First-principles data

| compound | symmetry | method | remark | energy per atom referenced to the P3221 structure [meV atom⁻¹] |
|---|---|---|---|---|
| stishovite (silicon(IV) oxide) | - | BKS (force field) | - | -50.71 |
| fluorite-type tin(IV) oxide | - | rSCAN | doubtful: it includes the strain energy of another functional's geometry | -160.7 |
| S | P3121 | PBE+D3(BJ) | - | 0.00 |
| Te (tellurium) | Cmmm | DFT-PBE | doubtful: it includes the strain energy of another functional's geometry | 37.80 |
| Se (elemental selenium) | C2/m | r2SCAN+D3(BJ) | doubtful: it includes the strain energy of another functional's geometry | 173.1 |